First-principles data

Cmc21 Rb2Se3(010) on I4/mmm Ba4As2O(001) was studied in r2SCAN+rVV10, where its ideal work of separation equals 0.53 J/m², its minimum distance across the interface d_min equals 2.45 angstrom and its interface dipole equals -0.82 eV.
Within dielectric-dependent PBE0, the a-Al₀.₆P₀.₄O₁.₉/InGaP₂ interface (remark: a learned potential made the glass; this method failed its lab check) is found to have a calculated band-gap energy of the gate insulator of 8.621 eV.
Al0.3125Ga0.6875N/GaN on Al0.4375Ga0.5625N(10−10) was studied in HSE06+SOC (remark: this method failed a lab check: barrier for holes), where its VBO (Al₀.₃₁₂₅Ga₀.₆₈₇₅N − GaN) equals -0.272 eV.
Within r2SCAN+rVV10 with HSE06 band edges, the orthorhombic perovskite-structured LaScO₃ (100)/Ca (001) interface is found to have a Schottky barrier Φn of 1.16 eV.